Computed values

Crystal	System	Functional	Remark	Decelerating force on the departing fragment at 238.3 fs [eV/Å]	Decelerating force on the departing fragment at 301.3 fs [eV/Å]	Decelerating force on the departing fragment at 395.8 fs [eV/Å]
clean amorphous InGaZnO4 after addition of HF at 7.7 nm⁻²	recoil ejection of InF from the surface, kick along the outward normal to the group InF as a whole, which has 3 In-O and 2 In-F bonds to the surface and whose In lies 1.80 Å below the highest atom, 1.16 nm² cell at 0 K, one trajectory after a recoil of 8.361 eV, the departing fragment being the kicked atoms with any ligands that hung on them, less any that have broken away	r2SCAN molecular dynamics	may be off, as the trajectory didn't conserve energy well; a learned potential made the glass	1.65	2.79	-1.00